Simulation summary

MnFe$_2$InO$_8$H$_4$ (space group No. 4)
functional: r²SCAN
volume: 8.7 Å³ per atom

AlInLi$_2$S$_4$ (space group No. 7)
functional: r2SCAN+rVV10
volume: 21.0 Å³ per atom

V$_2$NaF$_6$ (space group No. 125)
functional: r2SCAN+U
volume: 13.3 Å³ per atom

Zn$_2$SrF$_2$ (space group No. 164)
functional: r²SCAN
volume: 18.4 Å³ per atom